At the r2SCAN + Landauer transport level, substitutional Mg (on Si) at the (131) twin interface in Strukturbericht C54 TiSi2 (coverage of 1.37 solute atoms per nm², with c the longest axis and a the shortest) (remark: this method missed its lab check on pure metals' clean boundaries; may not be converged) shows a RA_doped − RA_clean of -0.25 fΩ m², a specific resistance of 1.70 fΩ m², an electron reflection coefficient R (mean) of 51.4 % and a Landauer conductance per unit area of 0.3032 ×10¹⁵ S/m².